Calculated properties

According to r2SCAN, slip by 1/2[1-11] on (110) in vanadium in Im-3m (under 3% tensile strain along the plane's normal, counting the work against that constant stress) (remark: not checked against measurements) has a unstable stacking fault energy (relaxed only along the normal) of 630 mJ/m², a fraction of the slip at the energy's maximum (relaxed only along the normal) of 0.5 and a greatest restoring stress (relaxed only along the normal) of 7.47 GPa.

At the r2SCAN level, the Σ7 (321)[-111] symmetric tilt grain boundary in rock-salt HfN (remark: not checked against measurements) shows a work of separation to the crystal's plain, relaxed faces of 2.98 J/m² and a work of cleaving the perfect crystal on the boundary's planes of 5.00 J/m².

At the LDA on r2SCAN+rVV10 geometries level, the 180° domain wall on (100) in polar orthorhombic (Pca21) Hf0.5Zr0.5O2 (with the tetragonal pattern reversed and the polar layers in register, cations ordered in planes that alternate along c) (remark: not checked against measurements) shows a wall energy of 242 mJ/m² and a barrier for the whole wall to move one step (with oxygen crossing the cation plane) of 44.9 mJ/m².

At the harmonic transition-state theory on optB88-vdW//rev-vdW-DF2 level, the reaction Al(acac)Cl2* → AlCl2* + acac* on Al/Sc-terminated Al3Sc(111) (acac: acetylacetonate) (remark: the same calculation in rev-vdW-DF2 missed its lab check on barriers) shows a log10 of the forward rate constant in s⁻¹ (200 °C) of 6.0, a log10 of the forward rate constant in s⁻¹ (300 °C) of 7.4, a log10 of the forward rate constant in s⁻¹ (400 °C) of 8.4, a log10 of the backward rate constant in s⁻¹ (300 °C, per site at unit coverages) of 10.0 and a log10 of the reaction probability per collision from the gas (300 °C) of 0.0.

At the HSE06 on r2SCAN+rVV10 geometries level, a (100) superlattice of rutile TiO2 and HfO2 (2 and 2 cation planes in turn, stress-free, space group Pc) (remark: not checked against measurements) shows a calculated band gap of 3.94 eV.

At the r2SCAN level, a Mg atom occupying a Ga lattice site neighboring an O vacancy (Mg_Ga–V_O) in β-gallium oxide (charge +1, on the O site with 4 Ga at 1.87 to 2.08 Å and the Ga site with 6 O at 1.94 to 2.08 Å, atom: O with 2 Ga at 1.81 Å and 1 Mg at 1.91 Å, 1.9 Å from the defect) shows a Bader charge of O (ground state) of -1.35 e and a change in the Bader charge of O (from the perfect crystal) of -0.05 e.

At the HSE06 on r2SCAN geometries level, an O atom (bonded to 2 In and 2 Zn; 3.43 Å from the defect) at interstitial H (charge +1; as a hydroxyl; nearest metals Zn at 2.5 Å, Zn at 2.6 Å, Zn at 2.6 Å, In at 2.7 Å and In at 3.2 Å) in low-density a-InGaZnO4 model with ρ = 5.24 g·cm⁻³ (remark: such values missed their lab check; a learned potential made the glass; includes a lasting rearrangement of the glass) shows a quadrupole coupling C_Q of ¹⁷O of 1.38 MHz.

According to PBEsol + Kubo-Greenwood, randomly placed interstitial O atoms in ruthenium monosilicide in Pm-3m (2.8 per 100 lattice sites, atoms at rest, averaged over directions) (remark: not checked against measurements) has a residual resistivity of 53.1 μΩ cm and a residual resistivity per defect concentration of 19 μΩ cm per % of sites.